Simulation summary

β-Ga2O3 (C2/m), vacancy of Ga next to interstitial H, on the Ga site with 4 O neighbours at a mean 1.84 Å, net spin 2 μB at charge +2 and 1 μB at charge +1 | HISS (remark: the same atoms are lower as another defect; this method missed its lab check) | (+2/+1) thermodynamic transition level above the valence band edge: 1.65 eV | (+2/+1) thermodynamic transition level below the conduction band edge: 3.74 eV
the aqueous cleavage of the B-O bond of B(OH)2-OSi(OH)3 (a cluster model of borosilicate glass) by OH⁻, no further explicit waters, etchant at 1 mol/L, associative path | r²SCAN-D4/SMD//B3LYP-D4 (remark: this method missed its lab check; with so few waters the separated reactants lie too high, so the etchant seems too reactive) | Gibbs free energy of association of the separated reactants into the reactant complex at 25 °C: -78.2 kJ/mol | activation free energy ΔG‡ from the isolated reactants to TS1 at 25 °C (H transfer with formation of the B-O bond): -35.4 kJ/mol | free energy of the adduct intermediate relative to the isolated reactants at 25 °C: -77.5 kJ/mol | Gibbs energy at 25 °C of the second transition state, where the boron–oxygen bond breaks, referenced to infinitely separated reactants: -25.5 kJ/mol | ΔG(separated reactants → product complex) at 25 °C: -75.5 kJ/mol
rutile tin(IV) oxide (P4₂/mnm), point defect Zn(Sn), charge +2, spin 2, about C2v symmetry, nucleus: Sn with 6 O at 2.00 to 2.16 Å, 2.16 Å from the atom with the most spin, mean of 2 alike | DD-PBE0 on HSE06 geometries (remark: a lower, rearranged state exists) | Voronoi spin population of the atom: -0.006 electrons
m-HfO₂(001)/a-SiO₂ heterostructure, Si atom (bonded to 3 O at 1.55 Å; 2.1 Å from the defect's centre; 6.0 Å into the amorphous SiO2 from the interface) at an O vacancy (charge +2; 6.2 Å into the amorphous SiO2 from the interface) in a stack | DFT-HSE06 (remark: one small model of the interface; includes a wider rearrangement of the stack; atoms move off their sites) | ground-state intrinsic atomic orbital (IAO) charge on the silicon atom: 1.94 e
Al(C2H5)3 adsorbed on Al/Co-terminated CoAl(110) precovered with 14.3 Al per nm², 0.91 nm² cell | optB88-vdW//rev-vdW-DF2 (remark: the same calculation in rev-vdW-DF2 missed its lab check on clean surfaces; an adsorbed state may be short-lived; it may split as it lands) | adsorption energy, with more negative values meaning stronger binding: -1.75 eV | change in E_ads with respect to the pristine surface (positive = less strongly bound): -0.07 eV
a single In adatom on monolayer MoTe2 | rev-vdW-DF2 (remark: the same calculation in r2SCAN+rVV10 missed its lab check on barriers; the program warned about an electronic state) | adatom migration barrier for hopping in the most favorable direction: 0.086 eV
amorphous In-Ga-O with In:Ga = 2:1, O atom (bonded to 4 In; 2.81 Å from the defect) at an O vacancy (charge +2; the missing O was bonded to 4 In; nearest metals In at 1.8 Å, In at 2.3 Å, In at 2.5 Å, In at 2.8 Å and Ga at 3.5 Å) | HSE06 on r²SCAN geometries (remark: such values missed their lab check; a learned potential made the glass; includes a lasting rearrangement of the glass) | oxygen-17 quadrupolar coupling C_Q: 4.35 MHz
the reaction Ti(N(CH3)2)2Cl2* → Ti(CH3NCH2)(N(CH3)2)Cl2* + H* on Al-terminated Al3Ti(110) precovered with 5.0 C2H5 per nm², 1.4 nm² cell | harmonic transition-state theory on optB88-vdW//rev-vdW-DF2 (remark: the same calculation in rev-vdW-DF2 missed its lab check on clean surfaces' barriers; the barrier may be too high, as the path starts above the reactants' lowest state; the program warned about an electronic state; the layer rearranges into a higher form than its reference, and a lower one may exist; may be too fast, as any rise to the separated fragments isn't counted) | log10 k_f(200 °C) in s⁻¹: -8.0 | log10 k_f(300 °C) in s⁻¹: -4.2 | log10 k_f(400 °C) in s⁻¹: -1.5 | decadic logarithm of the reactive sticking coefficient at 300 °C in the absence of blocking by the layer: -16.1
amorphous In-Zn-O with In:Zn = 5:1, O atom (bonded to 3 In and 1 Zn; 3.21 Å from the defect) at interstitial H (charge +1; as a hydroxyl; nearest metals Zn at 2.5 Å, In at 2.6 Å, In at 2.6 Å, In at 3.0 Å and Zn at 3.2 Å) | LAK on r²SCAN geometries (remark: such values missed their lab check; a learned potential made the glass) | oxygen-17 quadrupolar coupling C_Q: 2.18 MHz
hydroxyl-terminated α-Al₂O₃(0001) (15.3 μ-OH/nm²), band of the symmetric Si-C stretch of CH3 bonded to Si (one mode per cell) at the reacting site after the step O-H* + SiMe3Cl → O-SiMe3* + HCl, 1.4 nm² per periodic cell | HSE06-D3(BJ) (remark: not checked against measurements; the product may have lower forms; less sure, as it couples to atoms that were held) | IR band intensity per simulation cell (electric field along the surface normal): 29 km/mol
one Co adatom at the A step of Pt(111), the step with a square microfacet | r²SCAN+rVV10 (remark: this method missed its lab check on barriers; the slab's magnetism may be an artefact) | E_a for hopping on the upper terrace: 0.175 eV | E_d for hopping along the lower side of the step edge: 0.681 eV | downhill hopping barrier across the step, from the upper edge: 0.425 eV | Ehrlich–Schwöbel barrier via hopping (saddle-point energy at the step minus that on the terrace): 0.188 eV | activation energy for step descent via the exchange mechanism, starting at the upper edge: 0.384 eV | E_ES (exchange), descent saddle relative to terrace saddle: 0.147 eV
amorphous In-Zn-O with In:Zn = 2:1, O atom (bonded to 2 In and 1 Zn; 3.02 Å from the defect) at an O vacancy holding one H (charge +1; as H on metal; the missing O was bonded to 3 In and 1 Zn; nearest metals In at 2.1 Å, In at 2.2 Å, In at 2.5 Å, Zn at 2.7 Å and In at 3.6 Å) | LAK on r²SCAN geometries (remark: such values missed their lab check; a learned potential made the glass; includes a lasting rearrangement of the glass) | oxygen-17 quadrupolar coupling C_Q: 4.38 MHz
gaseous Ti(NMe2)3(O2CH), name: tris(dimethylamido)(formato)titanium | ωB97X-D3(BJ) | minimum bond angle θ(N–Ti–O): 91 deg | widest angle at titanium between Ti–N and Ti–O bonds: 150 deg | O–Ti–O angle: 59 deg
tetragonal strontium titanium trioxide (I4/mcm), point defect Ag(Ti), charge 0, spin 1/2, about C1 symmetry, nucleus: O with 1 Ag at 1.97 Å, 1 Ti at 2.03 Å and 3 Sr at 2.60 to 2.77 Å, 1.97 Å from the atom with the most spin | DFT-HSE06 (remark: this charge is never the stable one; some of the distortion may be the host's own) | principal component of A(¹⁷O) with the smallest absolute value: -7.66 MHz | principal component of A(¹⁷O) with the second-largest magnitude: -7.72 MHz | principal component of A(¹⁷O) with the largest absolute value: -30.3 MHz | core-polarization contribution to the ¹⁷O isotropic hyperfine coupling constant: 5.79 MHz
normal-density amorphous SiO₂ generated by bond switching, reaction Si-O + HCl → Si-Cl + H-O of one molecule with one Si-O bond, a single 1.63 Å bond, picked for its low product energy, between the attacked Si (bound to 4 O) and the leaving O (bound to 2 Si, bond angle 130°) | r²SCAN+rVV10 (remark: the glass is a bond-switching model; rough, as the saddle's unstable mode wasn't resolved) | zero-point energy correction to the transition-state energy relative to the free gas and the empty glass: 0.05 eV
bare Cu(110), C atom (in C6H5CoO; bonded to O and Co, and to 2 Cu of the surface) of the adsorbed product of the step CoCp(CO)2 → Co(C5H5)(CO)* + CO*, coverage 0.93 per nm² | PBEsol ΔSCF on r²SCAN+rVV10 geometries (remark: not checked against measurements; the product may have lower forms) | C 1s binding energy shift vs. C bound to O and Co in gaseous CpCo(CO)2 (adsorbate-free surface's work function added): -2.54 eV
a single W adatom at a close-packed step of Ta(110) | DFT-PBEsol | d_NN(Ta) at the step foot: 2.45 Å | net Bader charge at the bottom of the step: -0.68 e | magnitude of the Hirshfeld spin moment at the step's foot: 0.00 Bohr magnetons
amorphous In-Ga-O with In:Ga = 1:5, Ga atom (bonded to 4 O; 2.94 Å from the defect) at interstitial H (charge -1; as a hydroxyl; nearest metals Ga at 2.2 Å, Ga at 2.3 Å, Ga at 2.3 Å, Ga at 2.6 Å and Ga at 2.7 Å) | LAK on r²SCAN geometries (remark: such values missed their lab check; a learned potential made the glass; metals trap two of the electrons, and in HSE06 such forms are almost never as stable as charge +1; includes a lasting rearrangement of the glass; the sign means little, as η is near 1) | NQCC C_Q for Ga-71: -19.8 MHz
nitrided SiO₂ layer on the basal faces of 4H-SiC, interstitial H (charge +1; 1.1 Å into the amorphous SiO2 from the interface at the Si face (0001) of 4H-SiC; nearest its centre are H at 0.0 Å, C at 1.1 Å and H at 1.8 Å) in a stack | PBEsol on HSE06 geometries (remark: atoms' shifts narrowly missed their lab check; one small model of the interface) | initial-state shift in the 1s binding energy of one oxygen atom caused by the defect centered 3.5 Å away: 0.44 eV | initial-state shift in the 1s binding energy of one nitrogen atom caused by the defect centered 3.5 Å away: 0.37 eV | initial-state shift in the 1s binding energy of one oxygen atom caused by the defect centered 3.6 Å away: 0.37 eV | initial-state shift in the 1s binding energy of one carbon atom caused by the defect centered 3.8 Å away: 0.49 eV | defect-induced ΔE_B(C 1s) (initial state, one atom 3.9 Å from the defect center, lower of 2 distinct values there): 0.50 eV | defect-induced initial-state C 1s binding-energy shift averaged over 2 atoms 3.9 Å from the defect center (higher-valued of 2 site types at that distance): 0.64 eV
the aqueous cleavage of the Sn-O bond of Sn(CH3)(OH)2-OSn(OH)2CH3 (a cluster model of a tin-oxo resist) by HO2⁻ (keeping its O-O bond), 3 further explicit waters, etchant at 1 mol/L, a path on which the metal first binds the new group | ωB97M-V/SMD//B3LYP-D4 (remark: this method missed its lab check; includes the metal's uptake of water; the metal may hold too few waters; forms with a further bridge, which can be much lower, were left out) | electronic energy of the pre-reaction complex with respect to the separated reactants: -130.7 kJ/mol | ΔE_elec of TS1 (Sn–O formation, 2 H transfers) vs. separated reactants: -84.1 kJ/mol | E_el(intermediate) − E_el(separated reactants) with the bond intact and a new non-H2O ligand on the metal: -126.1 kJ/mol | electronic energy of the second saddle point (Sn-O breaking) relative to the separated-reactant asymptote: -100.7 kJ/mol
indium mononitride, point defect Si(N), for atomic reservoirs at Δμ(Si) = -2.71 eV and Δμ(N) = -0.2 eV, zero being the pure element | r²SCAN with HSE06 band edges (remark: an unsure finite-size correction; not checked against measurements) | formation energy at the VBM for charge state +3: 2.27 eV | formation energy at the VBM for charge state +2: 2.90 eV
Mo_i in amorphous ZrO₂, charge state q = +3, lowest-energy site per supercell, averaged over supercells | DFT-r2SCAN (remark: a learned potential made the glass) | atoms-in-molecules (AIM) charge on Mo: 1.93 e | net spin moment: 3 Bohr magnetons
interstitial O near the interfaces of the HfO₂/SiO₂/Si(110) structure, depth 1.1 Å in a-SiO₂ from interface 1, top Si(110) face/SiO₂, binds to 2 Si in charge state 0 and to 2 Si in charge state -2 | HISS (remark: one site in one model; one charge is only metastable; its rebonding leaves an atom further out short of a bond; the defect moves or rebonds away from this site; the same calculation in HSE06 missed its lab check) | ε(0/-1) − E_VBM, Si: 5.25 eV | ε(0/-2) − E_VBM, Si: 3.06 eV
polar orthorhombic ZrO₂ (space group 29) with cation-site Al at 12.5% and compensating O vacancies on 3.12% of the O sublattice, (111)-oriented film at +2% biaxial strain, single Zr₂₈Al₄O₆₂ special quasirandom structure | DFT-r2SCAN (remark: not checked against measurements; the polar phase is strongly distorted) | theoretical VBM–CBM gap (counting any defect levels): 4.3 eV
Al(CH3CH(CH2)CH3)2Cp adsorbed on Al/Ru-terminated RuAl(110) | rev-vdW-DF2 (remark: this method missed its lab check on binding energies; an adsorbate's ring lies on the surface, and has nearly left its metal) | harmonic Gibbs free energy of adsorption at 10 Pa and 200 °C: -1.86 eV | harmonic Gibbs free energy of adsorption at 10 Pa and 300 °C: -1.50 eV | harmonic Gibbs free energy of adsorption at 10 Pa and 400 °C: -1.15 eV
O vacancy near the amorphous La₂O₃/amorphous SiO₂ interface, 1.2 Å into the amorphous SiO2 from interface 1, total charge 0, reaction: Si-Si + a free H atom → Si• + H-Si, or a bridge of H | DFT-r2SCAN (remark: one path at one site in one model; may include a change elsewhere in the stack; the start is hardly a minimum; not checked against measurements) | reactant-state energy relative to the neutral site and a H atom in vacuum: -0.13 eV
vapor-phase conversion of Co(CH₂CHCH₂)(CO)₂ and N₂O to CoO(CH₂CHCH₂)(CO)₂ and N₂ via oxygen transfer | CCSD(T)//ωB97X-D3(BJ) (remark: the same calculation in ωB97M-V missed its lab check on transition metals' reaction enthalpies; a large T1 diagnostic; a species has a lower, rearranged form) | enthalpy of reaction at 298 K: -74.5 kJ/mol
CH₃CH₂OH* → CH₃CH₂O* + H* on Rh(111) at an hfac precoverage of 1.3 nm⁻², 1.57 nm² cell, hfac: hexafluoroacetylacetonate | r²SCAN+rVV10//rev-vdW-DF2 (remark: the same calculation in rev-vdW-DF2 missed its lab check on clean surfaces' barriers; the slab's lower magnetic state isn't used) | E_a from the adsorbed reactant: 1.18 eV | reverse activation barrier from the separately adsorbed products: 1.22 eV
clean (1̄11) face of ZrO₂ in the monoclinic phase, I atom (bonded to Hf, and to Zr of the surface; I-Hf 2.95 Å, I-surface Zr 3.06 Å) of intact adsorbed HfI4, at a coverage of 0.75/nm² | r²SCAN ΔSCF on r²SCAN+rVV10 geometries (remark: not checked against measurements) | I 3d5/2 BE shift (reference: I attached to Hf in HfI₄ vapor): -1.98 eV | initial-state contribution to the I 3d5/2 core-level shift relative to I bonded to Hf in gas-phase HfI₄: -0.83 eV | I 3d5/2 core-level shift minus its initial-state part, relative to I bonded to Hf in gas-phase HfI₄: -1.15 eV
gallium monoarsenide, point defect Mn(Ga), charge 0, spin 2, about C3v symmetry, nucleus: As with 4 Ga at 2.45 to 2.46 Å, 6.2 Å from the atom with the most spin, mean of 3 alike | r²SCAN on HSE06 geometries (remark: the isotropic part lacks core polarization; in a test radical the isotropic part was over 25% off the all-electron value) | A_iso(⁷⁵As): 2.89 MHz | axial component T of the As-75 hyperfine tensor (A∥ = a_iso + 2T): -2.13 MHz
clean (001) face of HfO₂ in the monoclinic phase, surface Hf atom (bonded to 6 O, and to C of the adsorbate; 1.2 Å below the adsorbate-free surface's top heavy atom) beside intact adsorbed CO, at a coverage of 0.95/nm² | r²SCAN ΔSCF on r²SCAN+rVV10 geometries (remark: its lab check passed, but had no case like this; the surface is metastable, as it has a lower form; a bond of the surface opens; less sure for a transition metal in a compound) | ΔBE(Hf 4f7/2) vs. the substrate peak: -0.25 eV | initial-state contribution to the substrate-referenced hafnium 4f7/2 binding-energy shift: -0.37 eV | final-state (screening) contribution to the Hf 4f7/2 binding energy shift from the substrate line: 0.12 eV
SiH₃Cl on Si-terminated NbSi₂(101̄2) with 7.8 preadsorbed CH₃O per nm², slab cell with a surface area of 1.53 nm² | rev-vdW-DF2 (remark: the surface itself rearranges; an adsorbed state may be short-lived; it may split as it lands) | net Bader charge of the adsorbate: 0.00 e | work-function difference between the surface with and without the adsorbate: -0.01 eV | wavenumber of the stiffest harmonic adsorbate mode: 2202 1/cm